crystal; space group; functional; result
monoclinic Cd7Na6S10; Cm; r2SCAN meta-GGA; volume 23.7 Å³/atom
monoclinic Ba8In3Zn2; P2/m; r2SCAN meta-GGA; elastic constant (C46) -3.0 GPa
CaLa2PdO6; P21/c; r2SCAN+SOC; r2SCAN gap with the coupling 2.25 eV
rhombohedral Ac2HfO6Sr; R3; r2SCAN meta-GGA; "nearest neighbours (Hf–O) 2.08 Å; nearest neighbours (Sr–O) 2.41 Å; nearest neighbours (Ac–O) 2.45 Å"
monoclinic Ag6Pd5; C2/m; r2SCAN meta-GGA; "states at the Fermi level per eV per atom of its element (Pd 4d) 0.44; states at the Fermi level per eV per atom of its element (Ag 4d) 0.046"
cubic Cu4GaY; F-43m; r2SCAN meta-GGA; "shear modulus 49.3 GPa; Young's modulus 130 GPa; Poisson ratio 0.32; density 7.83 g/cm³; hydrostatic bulk modulus 120 GPa; universal anisotropy index 0.29"
Zr2IrGa; P21/m; r2SCAN meta-GGA; "unscreened plasma energy of free electrons 2.75 eV; least unscreened plasma energy over polarisations 2.17 eV; sunlight absorbed by an opaque piece 46 %; daylight through a 10 nm film 24 %; mean interband ε2 from 800 to 2500 nm 34"
rhombohedral Mn3PdS6; R-3; r2SCAN meta-GGA; "elastic constant (C11) 111 GPa; elastic constant (C12) 31.5 GPa; elastic constant (C13) 36.7 GPa; elastic constant (C33) 89.8 GPa; elastic constant (C44) 16.4 GPa; elastic constant (C14) -1.8 GPa"